Crystal, Symmetry, System, Theory, Remark, Result
In3Al2Sb2As3, Imm2, +2% biaxial strain in the (010) plane, DFT (r2SCAN), -, strain energy per atom 7.970 meV/atom; half-trace of the in-plane stress tensor (compression negative) 2.206 GPa
AsGaP2Sb2, "Immm, #71", at 10 GPa, DFT (r2SCAN), -, lattice constant a 3.764 Å; b-axis lattice constant 5.325 Å; c-axis lattice parameter 11.36 Å; density 6.567 g/cm³; average distance from each atom to its closest neighbor 2.622 Å; average nearest-neighbor distance at the 6-coordinate Sb site 2.703 Å
S4SnW, "R3m, #160", -, r²SCAN+rVV10, -, frequency of the lowest Γ-point optical mode (negative values denote imaginary frequencies) 22.74 cm^-1
Al4CoIrNi2, "Pmm2, #25", -, DFT (PBEsol), -, DOS within ~0.4 eV of EF 0.470 states/eV per atom
Bi6S2Se4Te3, "P-1, #2", -, PET-MAD-S 1.6+D3(BJ) (machine-learned potential), -, incompressibility 34 GPa
Re3S4Se4Ti, "P3m1, #156", -, HSE06+D3(BJ), doubtful: it includes the strain energy of another functional's geometry, formation energy per atom -0.5 eV/atom
CHf4Mg2N, "P-3m1, #164", -, PET-OMAD-S (machine-learned potential), -, mean atomic volume 17 Å^3/atom
Cd4S3Se, P3m1, -, DFT (PBEsol), -, formation energy per atom -0.6 eV/atom
CuIn2Bi, R3m, +2.4% biaxial strain in the (0001) plane, DFT (PBEsol), -, DOS within ~0.2 eV of EF 0.417 states/eV per atom; ⟨vF⟩ 9.284 10⁵ m/s; half-trace of the in-plane stress tensor (compression negative) 1.333 GPa
CuGa2Hf2Ni3, "P3m1, #156", +1.5% uniaxial strain along [0001], DFT (r2SCAN), -, ⟨ε⊥⟩ -0.344 %
Ba2MgCdAs4, I-4m2, -, hybrid DFT (HSE06), -, calculated lowest direct bandgap 0.385 eV
Au5Pt, "C2/m, #12", -, DFT (r2SCAN), -, average nearest-neighbor distance at the 12-coordinate Pt site 2.880 Å